Calculated properties

Formula & System & Theory & Remark & Calculated band gap (counting any defect levels) [eV] \\
\hline
polar orthorhombic (Pca21) Hf$_{0.25}$Zr$_{0.75}$O$_{2}$ with Ca on 6.25% of the cation sites and compensating vacancies on 3.12% of the O sites & 0 GPa, Zr$_{23}$Hf$_{7}$Ca$_{2}$O$_{62}$ quasirandom supercell, single configuration & HSE06 on r²SCAN+rVV10 geometries & not checked against measurements & 5.05 \\